| formula | symmetry | functional | remark | energy of mixing from GaN and AlN in the P63mc structure [meV/atom] |
|---|---|---|---|---|
| ordered Al0.5Ga0.5N | Cm | MS2 | doubtful: it includes the strain energy of another functional's geometry | -3.059 |